At the HSE level, a substitutional O at the N dangling-bond site (two Si neighbours) close to the Si3N4/GaN polar-face interfaces (N-face (000-1) GaN/a-Si3N4 interface 2, 2.5 Å into the Si3N4) (remark: one site in one model; its depth differs with its charge; not checked against measurements) shows a passivation reaction energy (negative if exothermic) exchanging atoms with O2 molecules and N2 molecules (Fermi level at mid-gap of GaN) of -3.96 eV.